First-principles data

When tetragonal BeFeN2 (space group I-42d, no. 122) is calculated with r2SCAN, the density is 4.35 g/cm³, the energy above competing phases is 226 meV/atom, the cohesive energy is 4.87 eV/atom and the states at Fermi level is 0.35 per eV per atom.

When monoclinic Sr3Ti2TcO9 (space group C2/c, no. 15) is calculated with r²SCAN+U, the density is 5.49 g/cm³ and the energy above competing phases is 3 meV/atom.

When monoclinic tellurium(IV) oxide (space group C2/c, no. 15) is calculated with r²SCAN+rVV10, the density is 5.77 g/cm³ and the cohesive energy is 3.84 eV/atom. In the lab, TeO2 (P41212) shows a cohesive energy of 241.8 kcal/mol. In the lab, TeO2 (paratellurite, P41212) shows a density of 6 g/cm³ (293 K).

We ran r²SCAN+rVV10 on orthorhombic HfZrSe2 (space group Pmma, no. 51) and found that its density is 8.96 g/cm³, its energy above competing phases is 282 meV/atom, its cohesive energy is 5.72 eV/atom and its states at Fermi level is 0.17 per eV per atom.

We ran r2SCAN on monoclinic Ga2ZrO5 (space group C2/c, no. 15) and found that its density is 5.14 g/cm³, its energy above competing phases is 187 meV/atom and its cohesive energy is 5.72 eV/atom.

When monoclinic MgGe2Se5 (space group C2/m, no. 12) is calculated with r²SCAN+rVV10, the density is 4.66 g/cm³, the energy above competing phases is 69 meV/atom and the cohesive energy is 3.47 eV/atom.

We ran r2SCAN on tetragonal SrSc2O2 (space group I4/mmm, no. 139) and found that its density is 3.42 g/cm³, its energy above competing phases is 114 meV/atom, its cohesive energy is 5.56 eV/atom and its states at Fermi level is 0.45 per eV per atom.

When monoclinic Y2CuHfO6 (space group P2_1/c, no. 14) is calculated with r2SCAN, the density is 7.03 g/cm³, the energy above competing phases is 28 meV/atom and the cohesive energy is 6.78 eV/atom.

When trigonal HfSnWSe6 (space group P3m1, no. 156) is calculated with r²SCAN+rVV10, the density is 7.39 g/cm³, the energy above competing phases is 115 meV/atom and the cohesive energy is 4.62 eV/atom.

We ran r²SCAN+rVV10 on tetragonal Ta3Bi5 (space group P4/mmm, no. 123) and found that its density is 11.69 g/cm³, its energy above competing phases is 84 meV/atom, its cohesive energy is 4.64 eV/atom and its states at Fermi level is 0.56 per eV per atom.

We ran r²SCAN+rVV10 on orthorhombic CrZrSe3F (space group Pnma, no. 62) and found that its density is 5.31 g/cm³, its energy above competing phases is 53 meV/atom and its cohesive energy is 4.86 eV/atom.

When monoclinic Bi2Sn2O5 (space group P2_1, no. 4) is calculated with r²SCAN+rVV10, the density is 8.16 g/cm³ and the energy above competing phases is 62 meV/atom.